DFT results

crystal & symmetry & method & result \\
\hline
HgCd2S3 & Cmc21 & r2SCAN+rVV10 & C$_{11}$ 83.1 GPa; C$_{12}$ 54.9 GPa; C$_{13}$ 47.6 GPa; C$_{22}$ 83.3 GPa; C$_{23}$ 47.9 GPa; C$_{33}$ 94.4 GPa \\
MoRh$_6$Ir$_2$ & C2/m, monoclinic & r²SCAN & nearest-neighbour spacing d(Rh–Rh) 2.66 Å; first-neighbor distance r(Mo–Rh) 2.67 Å; first-neighbor distance r(Rh–Ir) 2.67 Å \\